First-principles data

Formula  System  Method  Remark  Result
oxygen interstitial (O_i) in amorphous Ga-Zn oxide with Ga:Zn = 5:1  site mean  HISS  a learned potential made the glass; not checked against measurements, and a related check on crystals missed  transition level ε(0/2-) measured down from the CBM 2.12 eV; transition level ε(0/2-) measured from the VBM 2.27 eV
O-site N dopant in a-InGaZnO4  O site, d(O–Ga) = 1.88, 1.96 Å, d(O–Zn) = 2.08 Å and d(O–In) = 2.28 Å in the defect-free cell  HSE06 (relaxed in HSE06)  a learned potential made the glass; not checked against measurements, and a related check on crystals missed; one site in one model; includes a lasting rearrangement of the glass  transition level ε(+/0) measured down from the CBM 0.33 eV; transition level ε(+/-) measured from the VBM 1.96 eV; transition level ε(+/0) measured from the VBM 2.35 eV
O_i defect in amorphous In-Ga-Zn oxide, cation ratio In:Ga:Zn = 3:1:1  at a site where it rests at charge 0 as a peroxide ion, with O bonded to Zn at 2.00 Å, In at 2.19 Å, In at 2.21 Å, and O bonded to In at 2.33 Å, In at 2.42 Å, Zn at 2.50 Å, In at 2.55 Å  DD-PBE0  a learned potential made the glass; not checked against measurements, and a related check on crystals missed; a single hole may be bound too weakly; one site in one model; includes a lasting rearrangement of the glass  transition level ε(-/2-) measured down from the CBM 1.20 eV; transition level ε(-/2-) measured from the VBM 1.70 eV